First-principles data

According to PBEsol on HSE06 geometries, Nb on Ga's site in wurtzite GaN (P63mc) (charge 0, spin 1, about C3v symmetry, nucleus: Ga with 4 N at 1.93 to 1.95 Å, 3.24 Å from the atom with the most spin, mean of 6 alike) (remark: the isotropic part lacks core polarization) has a ⁶⁹Ga isotropic hyperfine coupling of 64.4 MHz and a ⁶⁹Ga anisotropic hyperfine parameter b (A∥ = a + 2b) of 1.67 MHz. According to r²SCAN on HSE06 geometries, a carbon substitutional on oxygen (CO) in monoclinic Ga₂O₃ (charge -1, spin 1/2, on the O site with 3 Ga at a mean 1.87 Å, about Cs symmetry, nucleus: Ga with 1 C at 1.87 Å and 3 O at 1.87 to 1.91 Å, 1.87 Å from the atom with the most spin, mean of 2 alike) (remark: the isotropic part lacks core polarization; in a test radical the isotropic part was over 25% off the all-electron value) has a ⁶⁹Ga isotropic hyperfine coupling of -198 MHz and a ⁶⁹Ga anisotropic hyperfine parameter b (A∥ = a + 2b) of 7.51 MHz. At the DD-PBE0 on HSE06 geometries level, gallium on the arsenic site complexed with a vacancy on the arsenic sublattice (GaAs–VAs) in zinc-blende GaAs (charge +2, spin 1/2, about Cs symmetry, nucleus: Ga with 1 Ga at 2.35 Å and 2 As at 2.43 to 2.44 Å, 2.35 Å from the atom with the most spin) (remark: probably depends on the cell's size; the isotropic part lacks core polarization) shows a ⁶⁹Ga isotropic hyperfine coupling of -57.2 MHz and a ⁶⁹Ga anisotropic hyperfine parameter b (A∥ = a + 2b) of -1.22 MHz.